formula	case	functional	remark	work function of the adsorbate-covered surface [eV]
clean (0001) surface of ruthenium	intact adsorbed HfCp2Cl2, adsorbed at an areal density of 0.99/nm²	r²SCAN on r²SCAN+rVV10 geometries	at best metastable, as a reacted form is lower	3.36